Task: estimate the HSE06//r²SCAN+rVV10 result for the removal of one surface atom as GeF(g) on partially F-substituted Ge(100)-(2×1):Cl (one Cl per dimer atom, 3.1 Cl nm⁻² exchanged for F) (periodic surface cell, 1.28 nm² in area) (remark: not checked against measurements; an upper bound).
Answer: minimum removal energy over the sites sampled, any ligands coming from the surface 4.32 eV

Q: What does HSE06//r²SCAN+rVV10 give for the removal of one surface atom as SiH4(g) on 11.2 H/nm² adsorbed on the initially bare 4H-SiC (11-20) surface (periodic surface cell, 1.07 nm² in area) (remark: not checked against measurements; an upper bound)?
A: The minimum removal energy over the sites sampled, any ligands coming from the surface is 7.61 eV.